Simulation summary

HSE06-D3(BJ)//r2SCAN+rVV10 gives the reaction O-WCl4* + AlEt3 → O-WEtCl3* + AlEt2Cl (ligand swap with a co-reactant; following O-H* + WCl5 → O-WCl4* + HCl; the grafted W is bonded to one O and one OH of the surface) on α-cristobalite SiO₂(101) with 4.9 single Si-OH groups per nm² (surface supercell of 1.63 nm²) (remark: not checked against measurements; a lower path may exist) a ΔE‡ (from the adsorbed state) of 0.14 eV, an ETS relative to separated reactants of -1.22 eV, an energy barrier of the reverse surface reaction, from adsorbed products of 1.01 eV and an overall barrier height, largest energy difference between any state and a later, higher one, counting desorption of 1.26 eV.